ordered In0.5Ga0.5S in Pmn2_1, no. 31
functional: HSE06@PBE
calculated max. energy gap near E_F: 2.139 eV
calculated energy gap between occupied and unoccupied states: 2.139 eV